Simulation summary

- FrRb2Te4V in I-42m: SOGGA11 calculated band gap 0.99 eV
- BeCaHN in P3m1: PBEsol+D3(BJ) formation energy -0.77 eV/atom
- Ca2O8SnTi2 in C2/m, -3% uniaxial strain along [001]: DFT-HSE06 lattice constant a 11.33 Å, lattice constant b 6.165 Å, lattice constant c 5.074 Å, density 4.240 g/cm³, mean distance to the nearest neighbour 1.990 Å, shortest distance from Ti to its first shell of neighbours 1.883 Å
- Pb5S3SnTe3 in P3m1: DFT-HSE06 calculated smallest direct gap 0.765 eV, median energy of the optical transitions 2.614 eV